Simulation summary

Crystal	Functional	Remark	Result
the reaction cyclo[CH2CH2CH2CH2CH2CH]* → cyclo[CH2CH2CH2CH2CHCH]* + H* on Mo(321)	r²SCAN+rVV10//rev-vdW-DF2	the same calculation in rev-vdW-DF2 missed its lab check	forward barrier Ea,fwd, referenced to the adsorbed reactant 0.16 eV
the reaction IrCp(CO)2* → Ir(CO)2* + (Cp)* on Ir(111)	r²SCAN+rVV10//rev-vdW-DF2	the same calculation in rev-vdW-DF2 missed its lab check	forward barrier Ea,fwd, referenced to the adsorbed reactant 0.41 eV; apparent activation barrier, referenced to the gas-phase reactant -3.68 eV
Ru(cyclo-CCHCHCHCH)* → Ru* + cyclo-CCHCHCHCH* on Ru(0001)	r²SCAN+rVV10//rev-vdW-DF2	the same calculation in rev-vdW-DF2 missed its lab check	forward barrier Ea,fwd, referenced to the adsorbed reactant 0.89 eV
cyclo[CH(CH3)CH2CH2CH2CH2]_ads → cyclo[C(CH3)CH2CH2CH2CH2]_ads + H_ads at the Al/Sc-terminated Al3Sc(111) surface	r²SCAN+rVV10//rev-vdW-DF2	the same calculation in rev-vdW-DF2 missed its lab check	forward barrier Ea,fwd, referenced to the adsorbed reactant 1.23 eV; apparent activation barrier, referenced to the gas-phase reactant 0.70 eV
the reaction SiH2I2* → SiH2I* + I* on Si-terminated tetragonal MoSi2(112)	RPBE//rev-vdW-DF2	the reactant is unbound in this method, so this means little	forward barrier Ea,fwd, referenced to the adsorbed reactant 0.19 eV
dissociation of adsorbed HCOO into adsorbed CO2 and H on Rh(111)	rev-vdW-DF2	this method missed its lab check	forward barrier Ea,fwd, referenced to the adsorbed reactant 0.89 eV
Al(CH2CHCH2)Cl2* → AlCl2* + CH2CHCH2* on Al/Co-terminated CoAl(110)	optB88-vdW//rev-vdW-DF2	the same calculation in rev-vdW-DF2 missed its lab check; the saddle has no imaginary mode on a rigid slab; the top lies below the separated reactants or products	forward barrier Ea,fwd, referenced to the adsorbed reactant -0.01 eV; apparent activation barrier, referenced to the gas-phase reactant -2.85 eV
*CH3C(CH2)NH2 → *CH2C(CH2)NH2 + *H on CoSi2(111) (Si-terminated)	r²SCAN+rVV10//rev-vdW-DF2	the same calculation in rev-vdW-DF2 missed its lab check	forward barrier Ea,fwd, referenced to the adsorbed reactant 0.82 eV; apparent activation barrier, referenced to the gas-phase reactant -0.59 eV
the reaction OH* → H* + O* on Si-terminated C49-TiSi2(021) (axes a < c < b)	RPBE//rev-vdW-DF2	-	forward barrier Ea,fwd, referenced to the adsorbed reactant 0.98 eV
dissociation of adsorbed TaNF2 into adsorbed TaF2 and adsorbed N on the N-terminated (10-11) surface of ε-TaN	rev-vdW-DF2	this method missed its lab check; the saddle has no imaginary mode on a rigid slab	forward barrier Ea,fwd, referenced to the adsorbed reactant 1.44 eV
*SiBrCl3 → *SiBrCl2 + *Cl on Mo3Si(110) (Si-terminated)	r²SCAN+rVV10//rev-vdW-DF2	the same calculation in rev-vdW-DF2 missed its lab check; an adsorbed state has a lower form, perhaps behind a barrier; DFT didn't follow the whole path	forward barrier Ea,fwd, referenced to the adsorbed reactant 0.28 eV